Simulation summary

| formula | symmetry | case | theory | remark | result |
|---|---|---|---|---|---|
| rhombohedral perovskite LaAlO3 | - | - | GGA-PBEsol | - | mean electron mass 0.87 electron masses |
| GaAlSe3 | Cc, #9 | (010) surface plane, 10.3 Å slab | PET-OMat-S (machine-learned potential) | - | surface energy 0.32 J/m² |
| RbNaH2O2 | Pm, #6 | N_O (5-fold site), at a (001) biaxial strain of +1% (ordered structure's axes), site fraction 1/12 | HSE | - | calculated gap between filled and empty levels 2.912 eV; net spin moment of the cell 1 μB; largest spin moment on one atom 0.234 μB |
| InGaPSb | P3m1, #156 | (11-20) surface plane, 6.3 Å slab | GGA-PBEsol | - | calculated band gap 0.22 eV |
| Al2AsP | P-4m2, #115 | neutral O_i, 32-site supercell | GGA-PBEsol | - | calculated widest gap near the Fermi level 1.309 eV; calculated gap between filled and empty levels 1.309 eV |
| VCl3 | - | Mg_V in a sheet, with 12.5% magnesium | GGA-PBE | doubtful | density of states within about 0.4 eV of the Fermi level 0.716 states/eV per atom; spin polarisation near the Fermi level 100 % |
| NiS | Fm-3m, #225 | (001) surface plane, 14.0 Å slab | r²SCAN | doubtful: it includes the strain energy of another functional's geometry | surface energy 0.50 J/m² |
| YTaC2 | R-3m, #166 | (11-20) surface plane, 4.9 Å slab | RPBE | doubtful: it includes the strain energy of another functional's geometry | surface energy 2.43 J/m² |
| Sn2GeTe6 | - | two-dimensional structure | r2SCAN+D3(BJ) | - | density of states within about 0.4 eV of the Fermi level 0.483 states/eV per atom |
| Ca4Sb2Se | P-6m2, #187 | Sn_Sb, with 12.5% tin | GGA-PBEsol | - | net spin moment of the cell 0.999 μB; largest spin moment on one atom 0.055 μB |
| BiNbTe3Se | Pmn21, #31 | - | SCAN | doubtful: it includes the strain energy of another functional's geometry | energy of mixing from BiNbTe4 and BiNbSe4 in the Pmn21 structure 13.98 meV/atom |
| Hf2Sn2S3Se5 | Cm, #8 | two-dimensional structure, number of layers: 2 | r2SCAN+rVV10 | - | mean electron mass 0.63 electron masses |
| Ba2HfZrS6 | P21/c | - | r²SCAN | - | density 4.926 g/cm³; mean distance to the nearest neighbour 2.654 Å; lattice constant a 7.020 Å; lattice constant b 7.086 Å; lattice constant c 12.20 Å; β of the conventional cell 125.1 ° |
| fluorite-type NiSi2 | - | (111) surface plane, 9.3 Å slab | DFT-LDA | - | density of states within about 0.2 eV of the Fermi level 0.319 states/eV per atom |
| Ga3Al2P2As3 | Imm2, #44 | (100) surface plane, 6.0 Å slab | DFT-LDA | - | ionization potential 5.44 eV |
| CSi3 | R3m | (11-20) surface, 3.4 Å film | GGA-PBE | - | ionization potential 5.02 eV |